Computed values

When a sheet of GaSe is calculated with PBE, the CBM depth below vacuum is 4.00 eV.